Relaxed structures from a DFT study of the aqueous cleavage of the Nb-O bond of NbO(OH)2-ONbO(OH)2 (a cluster model of Nb2O5) by HF2⁻; 3 further explicit waters

They can include metastable forms and fragments. Learned potentials proposed many of the starting structures.

An intermediate (2 F, 11 H, 2 Nb and 10 O atoms, charge -1, singlet), relaxed in B3LYP-D4 in a continuum of water:
25
pbc="F F F"
O -0.237 -1.678 -2.796
Nb -0.063 -1.49 -1.07
O -0.528 -3.337 -0.531
O 1.911 -1.6 -0.888
O -0.094 0.446 -0.832
Nb 0.484 2.09 -0.036
O -1.061 2.933 0.078
O 0.541 1.218 1.785
O 2.656 0.926 -0.189
F 1.153 2.802 -1.75
F 1.713 3.434 0.772
O 0.068 -1.332 1.341
O -2.239 -1.16 -0.61
O -3.126 1.137 0.36
H -0.684 -3.545 0.402
H 2.422 -1.918 -1.648
H 1.322 1.356 2.339
H 2.486 -0.013 -0.463
H -3.298 1.071 1.312
H 0.281 -0.388 1.609
H 0.727 -1.892 1.777
H -2.559 -0.29 -0.22
H -2.718 -1.874 -0.162
H 3.261 1.286 -0.855
H -2.415 1.821 0.276

An intermediate (2 F, 11 H, 2 Nb and 10 O atoms, charge -1, singlet), relaxed in B3LYP-D4 in a continuum of water:
25
pbc="F F F"
O 0.105 -2.996 -0.742
Nb -0.872 1.075 -1.285
O -0.429 1.28 -2.95
O -2.794 1.443 -1.455
O 0.748 0.056 -0.595
Nb 2.112 0.001 1.351
O 1.687 1.888 1.369
O 3.238 -0.087 2.688
O 0.368 -0.41 2.306
F 3.459 0.091 -0.098
F 2.018 -1.965 0.859
O -1.571 0.654 0.952
O -1.557 -1.054 -1.421
O -0.242 2.753 -0.475
H -0.939 -1.813 -1.193
H -3.398 1.222 -0.729
H -0.855 0.24 1.532
H -1.903 1.424 1.438
H 1.17 -0.488 -1.276
H -2.166 -1.343 -2.118
H 0.15 3.432 -1.046
H 1.024 2.264 0.744
H -0.329 -3.701 -0.236
H 0.795 -2.631 -0.14
H 0.18 -1.336 2.521

The products' complex (2 F, 11 H, 2 Nb and 10 O atoms, charge -1, singlet), relaxed in B3LYP-D4 in a continuum of water:
25
pbc="F F F"
O -1.866 0.795 3.255
Nb -1.006 -0.272 2.185
O 0.548 -0.696 3.333
O -1.835 0.248 0.425
O 0.176 -1.727 0.678
Nb 1.239 0.75 -2.497
O 1.749 -0.587 -1.109
O 2.837 1.329 -2.877
O 0.662 2.019 -1.035
F 1.034 -0.616 -3.9
F 0.152 1.915 -3.676
O -1.999 -1.942 2.417
O -0.92 -0.178 -2.005
O 0.489 1.211 1.414
H -1.037 -1.121 -2.193
H -2.432 1.01 0.439
H 0.545 1.518 0.448
H -0.065 2.634 -1.217
H 1.319 -1.136 2.945
H -2.769 -1.962 3.006
H -1.272 -0.032 -1.076
H 2.687 -0.703 -0.899
H 1.391 1.164 1.764
H -0.4 -2.325 0.178
H 0.773 -1.297 -0.003

The reactants' complex (2 F, 11 H, 2 Nb and 10 O atoms, charge -1, singlet), relaxed in B3LYP-D4 in a continuum of water:
25
pbc="F F F"
O 1.327 -2.276 2.504
Nb -0.332 -1.537 1.795
O 0.377 1.036 -2.904
O -0.852 -0.446 3.35
O 0.209 -1.836 -0.123
Nb 0.464 -0.872 -1.71
O 0.933 -1.989 -2.966
O 2.101 0.004 -0.997
O -1.498 -0.521 -1.833
F -0.806 2.29 0.863
F -0.497 2.898 -1.325
O 1.065 0.438 1.491
O -1.46 -2.845 1.996
O -1.849 -0.161 0.791
H 1.217 1.333 -3.29
H 1.595 0.36 0.66
H -0.645 2.606 -0.273
H -1.879 0.076 -2.494
H -1.9 -0.29 -0.196
H 1.38 -3.208 2.764
H 0.489 1.221 1.337
H -0.48 0.439 3.476
H 2.584 0.699 -1.468
H 0.045 1.793 -2.339
H -1.591 0.789 0.89
